Simulation summary

HSE06 on r2SCAN geometries predicts that a Zn atom (bonded to 4 O; 3.53 Å from the defect) at an O vacancy (charge 0; the missing O was bonded to 2 Ga and 2 Zn; nearest metals Ga at 1.5 Å, Zn at 1.8 Å, Zn at 1.9 Å, Ga at 2.4 Å and Zn at 3.5 Å) in a-InGaZnO₄ obtained at a quenching rate of 3 K ps⁻¹ (remark: such values missed their lab check; a learned potential made the glass) has a quadrupole coupling C_Q of ⁶⁷Zn of -32.2 MHz.